First-principles data

We ran DFT-PBEsol on Pb4SSe4Sr [Immm] ((100) in-plane biaxial strain of -2%) and found that its m_e* is 0.22 m_e.